Simulation summary

hydrolysis in aqueous acid (H$_{3}$O⁺) of the silicon–nitrogen bond of SiH(NH$_{2}$)$_{2}$-NHSiH$_{3}$ (a cluster representing hydrogen-rich nitride or polysilazane), with 3 extra explicit water molecules and 1 M etchant, via an associative route by ωB97M-V/SMD//B3LYP-D4 (remark: this method missed its lab check; probably overstates the barrier, as another protonated group would leave first; another path, with a much lower barrier, may be taken instead; ωB97M-V's Si-N barriers are far below those from measured etch rates) -> gas-phase electronic part of the Gibbs energy barrier at 25 °C 60.8 kJ/mol, continuum solvation part of the Gibbs energy barrier at 25 °C 0.3 kJ/mol, zero-point part of the Gibbs energy barrier at 25 °C -9.6 kJ/mol, thermal enthalpy part of the Gibbs energy barrier at 25 °C -6.7 kJ/mol, entropic (-TΔS) part of the Gibbs energy barrier at 25 °C 14.2 kJ/mol
aqueous-phase oxidative attack of H$_{2}$O$_{2}$ on the Ge–Ge bond of a GeF$_{3}$-GeH$_{3}$ cluster representing germanium, 1 M etchant, +3 explicit H2O, multi-step oxidation by ωB97M-V/SMD//B3LYP-D4 (remark: this method missed its lab check; B3LYP-D4 and ωB97M-V disagree, so the saddle may be misplaced; ωB97M-V's barriers for Ge and SiGe are far above those from measured etch rates) -> gas-phase electronic part of the Gibbs energy barrier at 25 °C 45.3 kJ/mol, continuum solvation part of the Gibbs energy barrier at 25 °C 1.9 kJ/mol, zero-point part of the Gibbs energy barrier at 25 °C -7.6 kJ/mol, thermal enthalpy part of the Gibbs energy barrier at 25 °C 2.3 kJ/mol, entropic (-TΔS) part of the Gibbs energy barrier at 25 °C 46.2 kJ/mol
the aqueous oxidation of the Si-Ge bond of Si(GeH3)3-GeH3 (a cluster model of SiGe) by peracetic acid, 3 further explicit waters, etchant at 1 mol/L, one-step oxidation by ωB97M-V/SMD//B3LYP-D4 (remark: this method missed its lab check; ωB97M-V's barriers for Ge and SiGe are far above those from measured etch rates) -> gas-phase electronic part of the Gibbs energy barrier at 25 °C 100.7 kJ/mol, continuum solvation part of the Gibbs energy barrier at 25 °C -24.5 kJ/mol, zero-point part of the Gibbs energy barrier at 25 °C -3.8 kJ/mol, thermal enthalpy part of the Gibbs energy barrier at 25 °C -0.5 kJ/mol, entropic (-TΔS) part of the Gibbs energy barrier at 25 °C 58.5 kJ/mol
oxidation of the Si–Ge bond in the SiGe cluster model Si(OH)$_{3}$-GeH$_{3}$ by H$_{2}$O$_{2}$ in aqueous solution, 1 M etchant, +3 explicit H2O, multi-step oxidation by ωB97M-V/SMD//B3LYP-D4 (remark: this method missed its lab check; ωB97M-V's barriers for Ge and SiGe are far above those from measured etch rates) -> gas-phase electronic part of the Gibbs energy barrier at 25 °C -34.1 kJ/mol, continuum solvation part of the Gibbs energy barrier at 25 °C 65.7 kJ/mol, zero-point part of the Gibbs energy barrier at 25 °C 6.1 kJ/mol, thermal enthalpy part of the Gibbs energy barrier at 25 °C -5.3 kJ/mol, entropic (-TΔS) part of the Gibbs energy barrier at 25 °C 63.5 kJ/mol
the aqueous oxidation of the Ga-As bond of Ga(OH)2(H2O)-AsH2 (a cluster model of GaAs) by H2O2, 4 further explicit waters, etchant at 1 mol/L, multistep oxidation by ωB97M-V/SMD//B3LYP-D4 (remark: this method missed its lab check; probably too high, as this functional overestimates saddles with a long O-O bond; the metal has fewer neighbors than in many solids, so may react far more easily than its film; the metal may hold too few waters; ωB97M-V's barriers on metals are below measured ones) -> gas-phase electronic part of the Gibbs energy barrier at 25 °C 155.1 kJ/mol, continuum solvation part of the Gibbs energy barrier at 25 °C -36.0 kJ/mol, zero-point part of the Gibbs energy barrier at 25 °C -8.8 kJ/mol, thermal enthalpy part of the Gibbs energy barrier at 25 °C 2.1 kJ/mol, entropic (-TΔS) part of the Gibbs energy barrier at 25 °C -2.8 kJ/mol
cleavage of the Sc–N bond by aqueous OH⁻ in the Sc(OH)$_{2}$(H$_{2}$O)-NHSc(OH)$_{2}$(H$_{2}$O) cluster model of ScN, 3 extra explicit H2O, [etchant] = 1 M, hydrolysis pathway by ωB97M-V/SMD//B3LYP-D4 (remark: this method missed its lab check; the metal has fewer neighbors than in many solids, so may react far more easily than its film; the metal may hold too few waters; ωB97M-V's barriers on metals are below measured ones; forms with a further bridge, which can be much lower, were left out) -> gas-phase electronic part of the Gibbs energy barrier at 25 °C 61.2 kJ/mol, continuum solvation part of the Gibbs energy barrier at 25 °C -13.1 kJ/mol, zero-point part of the Gibbs energy barrier at 25 °C -6.0 kJ/mol, thermal enthalpy part of the Gibbs energy barrier at 25 °C -2.7 kJ/mol, entropic (-TΔS) part of the Gibbs energy barrier at 25 °C 4.6 kJ/mol
Si–O bond cleavage in Si(OH)$_{3}$-OTi(OH)$_{3}$ (titanium silicate cluster model) by HF with H$_{3}$O⁺ in aqueous solution, associative reaction path, 1 M etchant as a preformed complex, 3 added explicit waters by ωB97M-V/SMD//B3LYP-D4 (remark: this method missed its lab check; the metal has fewer neighbors than in many solids, so may react far more easily than its film; the metal may hold too few waters; forms with a further bridge, which can be much lower, were left out) -> gas-phase electronic part of the Gibbs energy barrier at 25 °C -126.1 kJ/mol, continuum solvation part of the Gibbs energy barrier at 25 °C 90.0 kJ/mol, zero-point part of the Gibbs energy barrier at 25 °C 18.9 kJ/mol, thermal enthalpy part of the Gibbs energy barrier at 25 °C -3.9 kJ/mol, entropic (-TΔS) part of the Gibbs energy barrier at 25 °C 64.1 kJ/mol
aqueous-phase reaction of HF plus H$_{3}$O⁺ with the zirconium silicate model cluster Zr(OH)$_{3}$–OSi(OH)$_{3}$ that breaks the Zr–O bond, explicit solvation by 3 extra waters, 1 molar etchant in preassociated form, bond from metal to entering group formed first by ωB97M-V/SMD//B3LYP-D4 (remark: this method missed its lab check; the metal has fewer neighbors than in many solids, so may react far more easily than its film; the metal may hold too few waters; ωB97M-V's barriers on metals are below measured ones; forms with a further bridge, which can be much lower, were left out) -> gas-phase electronic part of the Gibbs energy barrier at 25 °C 99.8 kJ/mol, continuum solvation part of the Gibbs energy barrier at 25 °C -33.2 kJ/mol, zero-point part of the Gibbs energy barrier at 25 °C -3.2 kJ/mol, thermal enthalpy part of the Gibbs energy barrier at 25 °C -2.5 kJ/mol, entropic (-TΔS) part of the Gibbs energy barrier at 25 °C 5.2 kJ/mol
reaction of H$_{3}$PO$_{4}$ with B(OH)$_{2}$–OB(OH)$_{2}$ (model compound for B$_{2}$O$_{3}$) that cleaves the B–O linkage in aqueous solution, with 3 extra explicit water molecules and 1 M etchant, via an associative route by ωB97M-V/SMD//B3LYP-D4 (remark: this method missed its lab check) -> gas-phase electronic part of the Gibbs energy barrier at 25 °C -132.7 kJ/mol, continuum solvation part of the Gibbs energy barrier at 25 °C 110.9 kJ/mol, zero-point part of the Gibbs energy barrier at 25 °C 7.8 kJ/mol, thermal enthalpy part of the Gibbs energy barrier at 25 °C -3.8 kJ/mol, entropic (-TΔS) part of the Gibbs energy barrier at 25 °C 63.7 kJ/mol
aqueous cleavage of the Si-N bond of Si(OSi(OH)3)(OH)2-NHSiH3 (a cluster model of nitride with silica on it) by HF, with 3 extra explicit water molecules and 1 M etchant, via an associative route by ωB97M-V/SMD//B3LYP-D4 (remark: this method missed its lab check; ωB97M-V's Si-N barriers are far below those from measured etch rates) -> gas-phase electronic part of the Gibbs energy barrier at 25 °C -32.8 kJ/mol, continuum solvation part of the Gibbs energy barrier at 25 °C -8.1 kJ/mol, zero-point part of the Gibbs energy barrier at 25 °C 20.1 kJ/mol, thermal enthalpy part of the Gibbs energy barrier at 25 °C -4.4 kJ/mol, entropic (-TΔS) part of the Gibbs energy barrier at 25 °C 61.5 kJ/mol
reaction of Si(NHSiH$_{3}$)$_{2}$(OH)-NHSiH$_{3}$ (Si3N4 cluster model) with two HF in water to break the Si–N bond, associative reaction path, 1 M etchant as a preformed complex, 3 added explicit waters by ωB97M-V/SMD//B3LYP-D4 (remark: this method missed its lab check; ωB97M-V's Si-N barriers are far below those from measured etch rates) -> gas-phase electronic part of the Gibbs energy barrier at 25 °C -26.6 kJ/mol, continuum solvation part of the Gibbs energy barrier at 25 °C -3.8 kJ/mol, zero-point part of the Gibbs energy barrier at 25 °C 12.7 kJ/mol, thermal enthalpy part of the Gibbs energy barrier at 25 °C -0.2 kJ/mol, entropic (-TΔS) part of the Gibbs energy barrier at 25 °C 57.6 kJ/mol
the aqueous cleavage of the Si-C bond of SiF3-CH3 (a cluster model of a low-k organosilicate) by NH2O⁻, 3 further explicit waters, etchant at 1 mol/L, associative path by ωB97M-V/SMD//B3LYP-D4 (remark: this method missed its lab check) -> gas-phase electronic part of the Gibbs energy barrier at 25 °C 233.6 kJ/mol, continuum solvation part of the Gibbs energy barrier at 25 °C -112.4 kJ/mol, zero-point part of the Gibbs energy barrier at 25 °C -7.1 kJ/mol, thermal enthalpy part of the Gibbs energy barrier at 25 °C -5.1 kJ/mol, entropic (-TΔS) part of the Gibbs energy barrier at 25 °C 14.8 kJ/mol